| Formula | Symmetry | System | Method | Result |
|---|---|---|---|---|
| tetragonal Ir4CoAl5(110) surface | P4/mmm | 8.4 Å film | DFT (r2SCAN) | total magnetic moment per atom 0.1 μ_B/atom |
| ZrSn3S7Se | Pm | sheet, 2 layers | HSE06+D3 | cleavage energy Ecl 0.2 J/m2 |